- low-density amorphous structure of InGaZnO₄ at 4.75 grams per cubic centimetre, O atom (neighbours Ga at 1.85 Å (which has 4 O), Ga at 1.89 Å (3 O), In at 2.21 Å (5 O), In at 2.58 Å (5 O); 3.02 Å from the defect) at interstitial H (charge -1; as H on metal; nearest metals Ga at 1.5 Å, Ga at 3.2 Å and In at 4.0 Å): r2SCAN ΔSCF (remark: not checked against measurements; a learned potential made the glass; usually not the lowest form at this charge; without the cell's charged background, about 0.2 eV higher per unit of positive charge) O 1s core-level binding energy shift relative to the O average in the defect-free film 0.19 eV
- amorphous oxide with a metal composition of In:Ga:Zn = 1:1:4, O atom (neighbours Zn at 1.99 Å (which has 3 O), Zn at 2.00 Å (4 O), Zn at 2.03 Å (4 O), In at 2.10 Å (5 O); 3.02 Å from the defect) at interstitial H (charge -1; as H on metal; nearest metals Zn at 1.7 Å, Zn at 1.7 Å, In at 2.8 Å, Ga at 3.0 Å and Zn at 3.4 Å): HSE06 ΔSCF on r2SCAN geometries (remark: not checked against measurements; a learned potential made the glass; usually not the lowest form at this charge; without the cell's charged background, about 0.2 eV higher per unit of positive charge) O 1s core-level binding energy shift relative to the O average in the defect-free film -0.03 eV
- amorphous oxide with a metal composition of In:Ga:Zn = 1:2:1, O atom (neighbours Ga at 1.95 Å (which has 5 O), Ga at 2.09 Å (5 O), In at 2.13 Å (4 O), In at 2.32 Å (6 O); 2.85 Å from the defect) at interstitial H (charge -1; as H on metal; nearest metals In at 1.8 Å, In at 2.6 Å, In at 3.2 Å, In at 3.4 Å and Ga at 3.4 Å): HSE06 ΔSCF on r2SCAN geometries (remark: not checked against measurements; a learned potential made the glass; usually not the lowest form at this charge; without the cell's charged background, about 0.2 eV higher per unit of positive charge) O 1s core-level binding energy shift relative to the O average in the defect-free film -0.17 eV
- HfO2/SiO2 on Si(001) (model 2), O atom (bonded to 2 Si at 1.62 to 1.70 Å with an angle of 129°; 3.3 Å from the defect's centre; 1.1 Å into the amorphous SiO2 from the Si/SiO2 interface at the channel's lower face) at a Si dangling bond (backed by three Si) (charge -1; 0.3 Å into the Si from the Si/SiO2 interface at the channel's lower face) in a stack: HSE06 ΔSCF (remark: atoms' shifts narrowly missed their lab check; one small model of the interface) change in the same atom's O 1s binding energy on introducing the defect -0.59 eV
- amorphous ternary oxide containing gallium and zinc in a mole ratio of 1 to 5, O atom (neighbours Ga at 1.90 Å (which has 4 O), Zn at 1.96 Å (4 O), Zn at 2.04 Å (4 O), Zn at 2.05 Å (4 O); 2.46 Å from the defect) at interstitial H (charge -1; as H on metal; nearest metals Ga at 1.6 Å, Zn at 2.0 Å, Zn at 2.8 Å, Zn at 2.9 Å and Zn at 3.1 Å): LAK ΔSCF on r2SCAN geometries (remark: not checked against measurements; a learned potential made the glass; usually not the lowest form at this charge; includes a lasting rearrangement of the glass; without the cell's charged background, about 0.2 eV higher per unit of positive charge) O 1s core-level binding energy shift relative to the O average in the defect-free film 0.12 eV
- SiO₂ film on the Si(001) substrate in model 2, O atom (bonded to 3 Si at 1.77 to 1.80 Å; 1.8 Å from the defect's centre; 0.1 Å into the amorphous SiO2 from the interface) at a Si dangling bond (backed by three O) (charge +1; 1.5 Å into the amorphous SiO2 from the interface) in a stack: HSE06 ΔSCF (remark: atoms' shifts narrowly missed their lab check; one small model of the interface) change in the same atom's O 1s binding energy on introducing the defect 2.46 eV
- orthorhombic Hf0.5Zr0.5O2 between TiN(111) electrodes, O atom (bonded to 2 Zr at 2.14 to 2.37 Å and 2 Hf at 2.14 to 2.15 Å; 3.3 Å from the defect's centre; 3.9 Å into the orthorhombic Hf0.5Zr0.5O2 from the electrode's outer plane that the polarization points away from) at N on O's site (1.4 Å outside the electrode's outer plane that the polarization points away from) in a stack: r2SCAN ΔSCF (remark: atoms' shifts narrowly missed their lab check; one small model of the interface; the stack's own moments are left out; the shift's zero is unsure by a few tenths of an eV) core-level O 1s binding-energy shift (relative to the mean line 3 to 5.5 Å from the metal in the orthorhombic Hf0.5Zr0.5O2 without the defect) 0.10 eV
- amorphous Ga-Zn oxide (Ga:Zn = 2:1), O atom (of a hydroxyl; neighbours Ga at 1.89 Å (which has 4 O), Ga at 1.89 Å (4 O); H at 1.048 Å; 1.05 Å from the defect) at interstitial H (charge +1; as a hydroxyl; nearest metals Ga at 2.2 Å, Ga at 2.3 Å, Ga at 2.6 Å, Ga at 2.8 Å and Ga at 3.4 Å): r2SCAN ΔSCF (remark: a learned potential made the glass; without the cell's charged background, about 0.2 eV higher per unit of positive charge) O 1s core-level binding energy shift relative to the O average in the defect-free film 0.92 eV